First-principles data

compound & space group & system & method & computed min. direct gap [eV] & measured \\
\hline
In$_{2}$GaN$_{3}$ & P3m1, No. 156 & - & HSE06 & 0.985 & - \\
zinc blende GaSb & - & (110) surface plane, 4.4 Å thick layer & PW91 & 1.397 & bulk GaSb (sphalerite, F-43m): band gap = 0.72 eV (at Γ) \\